Calculated properties

Task: estimate the HSE06 ΔSCF on r²SCAN geometries result for an In atom (with a share of the trapped electrons; neighbours O at 2.10, 2.20, 2.30 and 2.42 Å; nearest metal Zn at 2.58 Å; 3.84 Å from the defect) at interstitial H (charge -1; as a hydroxyl; nearest metals Zn at 2.4 Å, Zn at 2.5 Å, Ga at 2.5 Å, Ga at 2.8 Å and In at 3.2 Å) in non-crystalline In–Ga–Zn oxide with [In]:[Ga]:[Zn] = 1:1:4 (remark: not checked against measurements; a learned potential made the glass; it may ionize in a larger cell; metals trap two of the electrons, and in HSE06 such forms are almost never as stable as charge +1; includes a lasting rearrangement of the glass; without the cell's charged background, about 0.2 eV higher per unit of positive charge).
Answer: ΔBE(In 3d) relative to the In mean in the defect-free film -0.56 eV

Q: What does LAK ΔSCF on r²SCAN geometries give for an In atom (with a share of the trapped electrons; neighbours O at 2.09, 2.14, 2.14 and 2.28 Å; nearest metal In at 3.08 Å; 1.81 Å from the defect) at an O vacancy holding one H (charge -1; as H on metal; the missing O was bonded to 3 In; nearest metals In at 1.8 Å, In at 1.9 Å, In at 2.2 Å, In at 3.5 Å and In at 3.5 Å) in amorphous In2O3 (remark: not checked against measurements; a learned potential made the glass; it may ionize in a larger cell; metals trap two of the electrons, and in HSE06 such forms are almost never as stable as charge +1; without the cell's charged background, about 0.2 eV higher per unit of positive charge)?
A: The ΔBE(In 3d) relative to the In mean in the defect-free film is -0.25 eV.

Q: What does LAK ΔSCF on r²SCAN geometries give for an In atom (neighbours O at 2.06, 2.13, 2.20, 2.26, 2.30 and 2.32 Å; nearest metal Ga at 3.06 Å) in low-density amorphous InGaZnO₄ (5.24 g/cm³) (defect-free, melt-quenched sample 3) (remark: not checked against measurements; a learned potential made the glass)?
A: The ΔBE(In 3d) relative to the In mean in the defect-free film is -0.51 eV.

Q: What does HSE06 ΔSCF on r²SCAN geometries give for an In atom (with a share of the trapped electrons; neighbours O at 2.09, 2.18, 2.19 and 2.43 Å; nearest metal Zn at 2.64 Å; 1.78 Å from the defect) at an O vacancy holding one H (charge -1; as H on metal; the missing O was bonded to 2 In, 1 Ga and 1 Zn; nearest metals Zn at 1.8 Å, In at 1.8 Å, Zn at 2.5 Å, In at 2.7 Å and In at 3.5 Å) in non-crystalline In–Ga–Zn oxide with [In]:[Ga]:[Zn] = 4:1:1 (remark: not checked against measurements; a learned potential made the glass; it may ionize in a larger cell; metals trap two of the electrons, and in HSE06 such forms are almost never as stable as charge +1; without the cell's charged background, about 0.2 eV higher per unit of positive charge)?
A: The ΔBE(In 3d) relative to the In mean in the defect-free film is -0.60 eV.

Q: What does r²SCAN ΔSCF give for an In atom (with a share of the trapped electrons; neighbours O at 2.06, 2.16, 2.27 and 2.47 Å; nearest metal In at 2.80 Å; 3.88 Å from the defect) at interstitial H (charge -1; as a hydroxyl; nearest metals In at 2.7 Å, In at 2.7 Å, In at 2.7 Å, In at 2.8 Å and In at 2.9 Å) in a-InGaO (In:Ga = 3:1) (remark: not checked against measurements; a learned potential made the glass; it may ionize in a larger cell; metals trap two of the electrons, and in HSE06 such forms are almost never as stable as charge +1; without the cell's charged background, about 0.2 eV higher per unit of positive charge)?
A: The ΔBE(In 3d) relative to the In mean in the defect-free film is -0.80 eV.

Q: What does r²SCAN ΔSCF give for an In atom (neighbours O at 2.03, 2.04, 2.08 and 2.12 Å; nearest metal In at 3.22 Å; 2.35 Å from the defect) at an O vacancy (charge +2; the missing O was bonded to 4 In; nearest metals In at 2.4 Å, Ga at 2.4 Å, In at 2.6 Å, In at 2.7 Å and In at 2.7 Å) in amorphous In-Ga-Zn oxide (In:Ga:Zn = 3:1:1) (remark: not checked against measurements; a learned potential made the glass; the structure isn't a minimum in HSE06; without the cell's charged background, about 0.2 eV higher per unit of positive charge)?
A: The ΔBE(In 3d) relative to the In mean in the defect-free film is 0.78 eV.

Q: What does r²SCAN ΔSCF give for an In atom (with a share of the trapped electrons; neighbours O at 2.09, 2.16, 2.26 and 2.30 Å; nearest metal Ga at 2.59 Å; 3.62 Å from the defect) at an O vacancy holding one H (charge -1; as H on metal; the missing O was bonded to 2 Ga and 1 Zn; nearest metals Zn at 1.7 Å, Ga at 1.8 Å, Ga at 2.6 Å, Zn at 2.9 Å and In at 3.2 Å) in non-crystalline In–Ga–Zn oxide with [In]:[Ga]:[Zn] = 2:1:2 (remark: not checked against measurements; a learned potential made the glass; it may ionize in a larger cell; metals trap two of the electrons, and in HSE06 such forms are almost never as stable as charge +1; includes a lasting rearrangement of the glass; without the cell's charged background, about 0.2 eV higher per unit of positive charge)?
A: The ΔBE(In 3d) relative to the In mean in the defect-free film is -0.26 eV.

Q: What does HSE06 ΔSCF on r²SCAN geometries give for an In atom (with a share of the trapped electrons; neighbours O at 2.04, 2.06, 2.08 and 2.13 Å; nearest metal In at 3.02 Å; 2.73 Å from the defect) at an O vacancy (charge 0; the missing O was bonded to 3 In and 1 Zn; nearest metals In at 1.8 Å, Zn at 2.4 Å, In at 2.6 Å, In at 2.7 Å and In at 3.0 Å) in amorphous In-Zn oxide (In:Zn = 5:1) (remark: not checked against measurements; a learned potential made the glass; it may ionize in a larger cell)?
A: The ΔBE(In 3d) relative to the In mean in the defect-free film is 0.36 eV.